Simulation summary

isolated Nb atom on a suspended pristine 1T-TiS₂ monolayer, at the saddle point for penetration through the sheet
functional: r²SCAN+rVV10
distance from the sheet's mid-plane: 0.83 Å
Bader charge of Nb: 1.41 e
Hirshfeld moment of Nb: 0.00 μB
net spin moment: 1 μB
shortest Nb-S distance: 2.28 Å
shortest Nb-Ti distance: 2.68 Å

monoclinic hafnia, substitutional W on the Hf site, charge -1, spin 3/2, about C1 symmetry, nucleus: W with 7 O at 2.03 to 2.72 Å, part of the defect and with the most spin
functional: DD-PBE0 on HSE06 geometries
remark: transition-metal guests' couplings missed their lab check; much of the isotropic part may be the PAW potential's error; the PAW potential made test molecules' isotropic parts too large; the orbital term is left out, and may be large; the isotropic part lacks core polarization
isotropic ¹⁸³W hyperfine coupling a: -185 MHz

OH-terminated amorphous SiO₂ (4.1 OH nm⁻²), C atom (in C4H8O; bonded to 3 H and C) of reacted butanal (inserted into a surface Si-O bond), adsorbed at an areal density of 0.69/nm²
functional: r²SCAN ΔSCF on r²SCAN+rVV10 geometries
remark: its lab check passed, but had no case like this; one small patch, and a learned potential made the glass; the surface is metastable, as it has a lower form; other products may be lower
core-level C 1s binding energy (from the vacuum level of the adsorbate-free surface, calibrated to one measured line): 290.26 eV

carbon in Fd-3m, No. 227, substitutional Mg, charge 0, spin 1, about C3v symmetry, nucleus: C with 3 C at 1.49 Å and 1 Mg at 1.83 Å, 3.02 Å from the atom with the most spin
functional: r²SCAN on HSE06 geometries
net spin on the atom (in its Voronoi cell): 0.000 electrons

a-In-Zn-O (cation ratio In:Zn = 1:3), In atom (bonded to 6 O and 1 H; to 6 O without the defect; 2.09 Å from the defect) at an O vacancy holding one H (charge -1; as H on metal; the missing O was bonded to 1 In and 3 Zn; nearest metals In at 1.4 Å, Zn at 1.8 Å, Zn at 2.1 Å, Zn at 2.7 Å and Zn at 3.3 Å)
functional: r2SCAN
remark: such values missed their lab check, which had only other elements; a learned potential made the glass; it may ionize in a larger cell; metals trap two of the electrons, and in HSE06 such forms are almost never as stable as charge +1
quadrupole coupling C_Q of ¹¹⁵In: 112 MHz
field-gradient asymmetry η: 0.85

bare W(100), one impact of a neutral 25 eV He atom, incident along the normal, on a line that passes 1.65 Å from W at the top and 1.80 Å from W at the top, slab at 0 K
functional: r²SCAN molecular dynamics
remark: one trajectory, not a mean
greatest depth of the He (below the host's highest atom, negative above it): 0.66 Å
closest approach of the projectile to any W atom: 1.05 Å
greatest recoil energy of any of the slab's W atoms: 1.53 eV

HZO in Pc, No. 7, interstitial H, orthorhombic (polar), alternately stacked (001) planes of Hf and Zr, defect charge +1, C1 point symmetry
functional: PBEsol at r²SCAN's lattice
bond length H-O (at the defect): 0.992 Å
distance H···O (to the nearest acceptor that the defect's H faces): 1.937 Å

transfer of one Cl atom from adsorbed Al(Me-amd)Cl₂ to the Al/Ir-terminated IrAl(110) surface to give adsorbed Al(Me-amd)Cl, Me-amd: N,N'-dimethylacetamidinate
functional: rev-vdW-DF2
remark: this method puts whole depositions too far uphill
reaction energy (each species adsorbed separately): 0.09 eV

aqueous conversion of [Cu(C3H6NO3)(H2O)2] (distorted seesaw, singlet, ligand bound by 1 alcohol OH and 1 amine N, protonated at coordinated alcohol O) to [Cu(C3H6NO3)(H2O)] (T-shaped, singlet, ligand bound by 1 amine N and 1 carboxyl O, protonated at alcohol O), balanced by liquid water; ligand, in any protonation state: L-serinate
functional: PBE0-D3(BJ)/SMD//B3LYP-D4 with no outer waters
remark: not checked against measurements; a structure keeps a stray imaginary mode
standard Gibbs energy change at 25 °C: -9.8 kJ/mol

diamond cubic Si in Fd-3m, interstitial N, net spin 0 μB at charge +1 and 1 μB at charge 0
functional: DD-r²SCAN
remark: such values missed their lab check
relaxation energy (charge +1, from the geometry of charge 0): 0.16 eV
Huang Rhys factor (charge +1, from the geometry of charge 0): 8.0
effective phonon energy (charge +1, along the +1/0 configuration coordinate): 20 meV
relaxation energy (charge 0, from the geometry of charge +1): 0.10 eV
Huang Rhys factor (charge 0, from the geometry of charge +1): 4.3
effective phonon energy (charge 0, along the +1/0 configuration coordinate): 24 meV

Ni(acac)2 adsorbed on bare NiSi(010), in the setting Pnma, whose b is the shortest axis, molecular adsorption, coverage 0.44 nm⁻²
functional: r²SCAN+rVV10
remark: the thin slab distorts; the surface is metastable, as it has a lower form
net Bader charge on the adsorbate: -1.66 e
work function change on adsorption: -0.88 eV

2×1-reconstructed Si₀.₅Ge₀.₅(100) surface, one H per dimer atom, etch step (*Si)SiF3 + HF(g) → *SiH + SiF4(g) (HF breaking the last Si-Si back bond; once the site has reacted with 2 HF), starting site geometry: one Si bound to F (1.58 Å), F (1.59 Å), F (1.59 Å) and Si (2.33 Å), cell area: 1.22 nm²
functional: r²SCAN+rVV10
remark: not checked against measurements; one random arrangement of the alloy
adsorption energy before reaction (negative if bound): -0.31 eV
reaction energy (from the separated reactants to the separated products): -1.52 eV
reaction energy (from the separated reactants to the adsorbed products, before desorption): -1.81 eV
desorption energy of the gaseous product: 0.29 eV

Cu2 Se2 Tl1 in I4/mmm, No. 139, geometry optimized at the r²SCAN level
functional: r²SCAN + Boltzmann transport with a constant mean free path
remark: this method missed its lab check; so anisotropic that a polycrystal's value can lie far from the mean
apparent carrier density from the size of the mean Hall coefficient at 295 K: 2.45 ×10²² cm⁻³
Hall mobility at 295 K per nm of mean free path: 1.12 cm²/(V s)

ML MoS₂ atop polar ML CuInP₂Se₆, 2×2 stacked on 1×1, lattice mismatch accommodated by straining the polar layer, when its dipole moment, initially directed away from MoS₂, is reversed
functional: rev-vdW-DF2
remark: not checked against measurements
change in energy: -1.59 meV/Å²
change in the electrostatic potential step (vacuum above minus below): 0.648 V
change in the conduction band offset (MoS2's edge minus the polar layer's): -0.327 eV
change in the mean electrostatic potential at MoS2's atoms relative to the polar layer's: 0.312 V

amorphous Si₃N₄ with 4.3 NH₂ and 4.3 NH per 100 Å² of surface, reaction N-H* + RuCp2 → N-Ru(C5H5)* + CpH (RuCp2 = bis(cyclopentadienyl)ruthenium), A = 1.16 nm², P = 10 Pa
functional: transition-state theory on r²SCAN+rVV10
remark: this method missed its lab check on sticking probabilities; its edge-sharing tetrahedra may be unusually reactive; one patch of a glass that a learned potential made; the slab has a lower form
Arrhenius activation energy of the reaction from the adsorbed state (250 °C): 2.44 eV
log10 of the prefactor of the reaction from the adsorbed state in s⁻¹ (250 °C): 12.0
log10 of the rate constant of the reaction from the adsorbed state in s⁻¹ (250 °C): -11.5
log10 of the reverse rate constant in s⁻¹ (250 °C): 7.0
log10 of the reaction probability per collision (250 °C): -21.3

vacancy–substitutional complex V_Se–Ti_Mo in a freestanding 2H-MoSe₂ sheet
functional: HSE06
remark: such sites, shapes and spins missed their lab check
Bader charge of the Ti atom (charge -1): 1.57 e
net spin moment (charge -2): 0.0 μB
distance from the Ti atom to its nearest neighbour, Se (charge -2): 2.50 Å
Bader charge of the Ti atom (charge -2): 1.55 e

interstitial H near the interface of SiO2 on Si(110), 5.2 Å into the amorphous SiO2 from interface 2, bonded to 1 O at charge +1, bonded to 1 Si at charge -1
functional: r2SCAN
remark: one site in one model; a metastable level in HSE06; a lower state of another sort isn't counted; the same calculation in HSE06 missed its lab check
transition level above valence band of Si (0/-1): 0.35 eV

Al2 Ni1 Sc1 in Cmcm, No. 63, grain-boundary-free, perfectly rough surfaces (p = 0), orientationally averaged
functional: RPBE + a Boltzmann size-effect model
remark: not checked against measurements; its bulk resistivity comes from a calculation that missed its lab check
thin-film resistivity at 295 K (5 nm thick): 40.9 μΩ cm
thin-film resistivity at 295 K (10 nm thick): 31.5 μΩ cm
thin-film resistivity at 295 K (20 nm thick): 26.5 μΩ cm
thin-film resistivity at 295 K (50 nm thick): 23.7 μΩ cm

SiO2 on the polar faces of 4H-SiC, Si atom (bonded to 3 O at 1.62 to 1.69 Å and 1 C at 1.85 Å; 2.6 Å from the defect's centre; 0.9 Å into the amorphous SiO2 from the interface at the C face (000-1) of 4H-SiC) at an O vacancy (charge +2; 1.7 Å into the amorphous SiO2 from the interface at the C face (000-1) of 4H-SiC) in a stack
functional: r²SCAN ΔSCF on HSE06 geometries
remark: atoms' shifts narrowly missed their lab check; one small model of the interface; the frozen core made Si's shifts 12% too large in test molecules; includes this model's interface dipole
core-level Si 2p binding-energy shift (relative to the mean line inside the 4H-SiC without the defect): 2.61 eV

alpha-gallium nitride, substitutional Li on the Ga site, M_tot = 1 μ_B at q = -1, M_tot = 0 μ_B at q = -2
functional: HISS + one-dimensional multiphonon theory with HSE06 coupling
remark: from an extrapolated curve; other routes probably dominate; such values missed their lab check badly, and real capture can be far faster
direct multiphonon capture cross-section at 300 K (hole capture at charge -2): 6.8e-18 cm²

OH-covered wurtzite CoO(0001) (5.7 bridging OH/nm²) as a model for the native oxide on Co, butanethiol adsorbed, surface cell area 1.40 nm²
functional: transition-state theory on HSE06-D3(BJ)//r²SCAN+rVV10
remark: not checked against measurements; includes a rearrangement of the surface
Arrhenius activation energy of molecular desorption (250 °C): 0.94 eV
log10 of the rate constant of molecular desorption in s⁻¹ (150 °C): 6.3
log10 of the rate constant of molecular desorption in s⁻¹ (250 °C): 8.4
log10 of the rate constant of molecular desorption in s⁻¹ (350 °C): 9.9
log10 of the rate constant of molecular desorption in s⁻¹ (450 °C): 10.9

wurtzite-type Al₀.₇₅Sc₀.₂₅N containing Zr at 6.25% of cation sites and charge-balancing cation vacancies at 2.08% of cation sites, (0001)-oriented film at +1% biaxial strain, single Al₃₂Sc₁₂Zr₃N₄₈ special quasirandom structure, monodomain
functional: PBEsol
remark: the same calculation in r2SCAN+rVV10 missed its lab check
piezoelectric constant d33,f of a clamped film (along its normal): 19.05 pm/V

organosilica glass (SiCOH) with equimolar CH3 and Si (model composition Si₂₂C₂₂O₃₃H₆₆), one H2O molecule, most stable site in a single supercell, center 2.51 Å from the nearest unperturbed host atom, shortest guest–host distance d(H–O) = 2.07 Å, static
functional: r²SCAN+rVV10
remark: the glass is a bond-switching model
harmonic wavenumber of the guest with the glass held still (highest mode): 3770 cm-1
harmonic wavenumber of the guest with the glass held still (2nd highest mode): 3670 cm-1
harmonic wavenumber of the guest with the glass held still (3rd highest mode): 1610 cm-1
harmonic wavenumber of the guest with the glass held still (4th highest mode): 510 cm-1
harmonic wavenumber of the guest with the glass held still (5th highest mode): 450 cm-1
harmonic wavenumber of the guest with the glass held still (6th highest mode): 410 cm-1

gaseous diethyl sulfide (Et2S), S atom (bonded to 2 C), isolated molecule
functional: PBEsol ΔSCF on r²SCAN+rVV10 geometries
core-level S 2p3/2 binding energy (from the vacuum level, calibrated to one measured line): 168.53 eV
core-level S 2p3/2 binding-energy shift (relative to S bonded to 2 H in gaseous H2S): -1.67 eV